Computed values

## AgO3Tc (space group F-43m, cubic)
DFT (r2SCAN) results
magnetic moment: 0.00 μ_B/atom

## Ni3Ir2Cu2Pb (space group P4/nmm)
DFT (r2SCAN) results
remark: the magnetic order is undecided
magnetic moment: 0.00 μ_B/atom

## Co31Cu6Ge2Pt9 (space group Cm, monoclinic)
DFT (r2SCAN) results
remark: the magnetic order is undecided
magnetic moment: 1.25 μ_B/atom

## Fe2Gd2I (space group P63/mmc, hexagonal)
DFT (r2SCAN) results
remark: the magnetic order is undecided
magnetic moment: 2.32 μ_B/atom

## ditantalum pentoxide (space group P2/m, monoclinic)
DFT (r2SCAN) results
magnetic moment: 0.00 μ_B/atom

## Ag5In5O48S12Tl2 (space group P2/m, monoclinic)
hybrid DFT (HSE06) results
magnetic moment: 0.00 μ_B/atom

## Re4Si5Ti (space group Cmmm, orthorhombic)
DFT (r2SCAN) results
magnetic moment: 0.00 μ_B/atom

## Ag7BiCu8Al16S32 (space group Cmm2)
DFT (r2SCAN) results
magnetic moment: 0.00 μ_B/atom

## Ag9Cu3O16V4 (space group P1, triclinic)
DFT (r2SCAN) results
magnetic moment: 0.00 μ_B/atom

## hafnium vanadate (space group P63/mmc, hexagonal)
DFT (r2SCAN) results
magnetic moment: 0.00 μ_B/atom

## LiMnO6ScW (space group R3, rhombohedral)
DFT (r2SCAN) results
magnetic moment: 0.00 μ_B/atom

## NdO9Ta3 (space group Pmc21, orthorhombic)
DFT (r2SCAN) results
remark: 4f moments left out
magnetic moment: 0.00 μ_B/atom